Computed values

4H-SiC, Mg on the C site (Mg<sub>C</sub>), 4H polytype, quasi-cubic (k) C site, charge +4, Mg relaxed off the site, like an interstitial beside a vacancy, no free-carrier scattering, 1e20 defects/cm³, averaged over directions / PBEsol (partly with r2SCAN force constants) + T-matrix and Boltzmann transport (remark: the same calculation in r2SCAN missed its lab check on dopants that give free carriers; the defect's scattering is probably a little low; from a small supercell, whose images affect the defect strongly; rough, as an atom is too loosely held to be harmonic) / κ<sub>lat</sub> at 300 K with the defect modeled as a pure force-constant perturbation: 137 W/(m K)
GaAs, Cl on the As site (Cl<sub>As</sub>), charge +2, no free-carrier scattering, 1e20 defects/cm³ / PBEsol (partly with r2SCAN force constants) + T-matrix and Boltzmann transport (remark: the same calculation in r2SCAN missed its lab check on dopants that give free carriers; the defect's scattering is probably a little low) / phonon thermal conductivity k<sub>ph</sub> at 300 K for a Casimir length of 20 nm: 4.62 W/(m K) / phonon thermal conductivity k<sub>ph</sub> at 300 K for a Casimir length of 100 nm: 7.97 W/(m K) / phonon thermal conductivity k<sub>ph</sub> at 300 K for a Casimir length of 1000 nm: 12.4 W/(m K)